Computed values

SevenNet-l3i5 (machine-learned potential) gives BaIrRhSi2 [I-4m2] a Hill shear modulus of 35.37 GPa, a Hill Young's modulus EH of 91.35 GPa, a stiffness matrix element C11 of 149.8 GPa, a stiffness matrix element C12 of 73.31 GPa, a stiffness matrix element C13 of 48.15 GPa and a stiffness matrix element C33 of 74.24 GPa. EAM (force field) predicts that WMo10 [C2/m] has a Hill shear modulus of 126.5 GPa, a Hill Young's modulus EH of 328.7 GPa, a Poisson's ratio (Hill) of 0.299, a longitudinal acoustic velocity (polycrystalline average) of 6.331 km s⁻¹, an aggregate shear-wave velocity VS of 3.390 km s⁻¹ and a Debye temperature (elastic) of 450.4 K.